Ir in Fm-3m, substitutional Mn solute on the Ir site at a coherent (111) twin boundary
functional: DFT-r2SCAN
remark: not checked against measurements
segregation energy at the site closest to the fault plane (negative = bound): -0.115 eV

zinc-blende GaAs in F-43m, interstitial N, charge -1, atom: Ga with 1 N at 1.91 Å and 4 As at 2.42 to 2.69 Å, 1.9 Å from the defect
functional: PBEsol ΔSCF on r2SCAN geometries
remark: such values missed their lab check, which had only other elements; one k-point can split like atoms by about 0.3 eV
ΔEB(Ga 2p) relative to the perfect crystal: -0.47 eV

outward diffusion of C at the Rh(100) surface, 1.7 C atoms/nm², from its most stable site up to 2.15 Å deep to that on the surface
functional: rev-vdW-DF2
ZPE-uncorrected overall barrier: 0.53 eV
zero-point vibrational energy (ZPVE) correction to the barrier height: -0.03 eV
frequency prefactor evaluated at 300 °C: 8.7e+12 s⁻¹

single Mn adatom at a densely packed step edge of Cu(100)
functional: r2SCAN+rVV10
remark: this method missed its lab check on metal adatoms
adatom adsorption energy at the lower step edge, referenced to the isolated atom (negative if bound): -3.342 eV

the reaction C6H6* → cyclo[CCHCHCHCHCH]* + H* on Si-terminated tetragonal MoSi2(112) precovered with 16.9 Si per nm², 1.24 nm² cell
functional: r2SCAN+rVV10//rev-vdW-DF2
remark: the same calculation in rev-vdW-DF2 missed its lab check on clean surfaces' barriers; the surface itself rearranges; the layer rearranges into a lower form than its reference; the layer has a lower arrangement that the search missed; counts from the reactant's rearranged layer; the top may be too high, as its layer is in a higher form than the reactant's
energy barrier for the surface reaction from the adsorbed initial state: 1.47 eV
reverse activation energy relative to the separately adsorbed products: 2.26 eV

gas-phase reaction GaF3 + N2H4 → Ga(NH2NH)F2 + HF
functional: r2SCAN-D4//ωB97X-D3(BJ)
molar reaction enthalpy ΔrH at T = 298 K: 31.2 kJ mol⁻¹

the aqueous half-reaction [RuOF4(OH)]⁻ + 2 H⁺ + 2 e⁻ ⇌ [RuF4(OH)(H2O)]⁻
functional: r2SCAN-D4/SMD//B3LYP-D4 with no outer waters
remark: the same calculation in ωB97M-V/SMD missed its lab check; the method's mean absolute error on like measurements is 0.26 V
standard electrode potential vs SHE: 1.17 V

Ca2Pt2In in C2/c, r2SCAN structure, axes b < c < a
functional: r2SCAN+SOC + Boltzmann transport with a constant relaxation time
remark: the same calculation in r2SCAN missed its lab check on Hall coefficients for a constant mean free path; the mean Hall coefficient's sign depends on the scattering that is assumed
directionally averaged low-field Hall coefficient R0 at T = 295 K: -8.70 ×10⁻¹⁰ m³/C

Pca2_1 Hf0.5Zr0.5O2 (001) slab in vacuum (6 cation layers), 2 OH⁻ attached to the positive polar surface and 2 H⁺ to the negative one per 53 Å², 1×2 in-plane supercell, polar c axis, Hf planes alternating with Zr planes
functional: LDA on r2SCAN+rVV10 geometries
remark: not checked against measurements; sensitive to the arrangement of H
electron potential energy in vacuum outside the positive polar surface minus that outside the negative one: 0.94 eV

gaseous GeCl3(NEt2)
functional: PBE0-D3(BJ)
electric dipole moment: 3.07 D
HOMO energy, E_HOMO: -7.16 eV
theoretical HOMO-LUMO energy gap: 5.68 eV
zero-point vibrational energy: 378.1 kJ mol⁻¹
standard absolute molar entropy, 298 K: 482 J/(mol K)
harmonic IR peak position of the most intense band: 1214 cm^-1

gaseous Ru(EtCp)Me(CO)2, name: dicarbonyl(ethylcyclopentadienyl)(methyl)ruthenium
functional: binary-encounter-Bethe (BEB) theory on Hartree-Fock orbitals with an ωB97M-V threshold
remark: not checked against measurements; Hartree-Fock's electronic state may differ from DFT's
electron-impact ionisation rate coefficient for Maxwellian electrons at kT = 2 eV: 8e-16 m³/s
electron-impact ionisation rate coefficient for Maxwellian electrons at kT = 3 eV: 5.6e-15 m³/s
electron-impact ionisation rate coefficient for Maxwellian electrons at kT = 5 eV: 3.5e-14 m³/s
electron-impact ionisation rate coefficient for Maxwellian electrons at kT = 10 eV: 1.8e-13 m³/s

amorphous In-Zn-O with In:Zn = 1:1, O atom (bonded to 1 In and 3 Zn; 2.86 Å from the defect) at interstitial H (charge +1; as a hydroxyl; nearest metals Zn at 2.5 Å, Zn at 2.5 Å, In at 2.8 Å, In at 2.9 Å and In at 3.1 Å)
functional: DFT-r2SCAN
remark: such values missed their lab check; a learned potential made the glass
¹⁷O quadrupole coupling C_Q (eQV_zz/h): -2.36 MHz
EFG asymmetry parameter η: 0.71